Computed values

Task: estimate the ωB97X-D3(BJ) result for gaseous TaH2Cl3 (name: trichlorodihydridotantalum).
Answer: largest Cl-Ta-H angle 119 degrees and H-Ta-H angle 122 degrees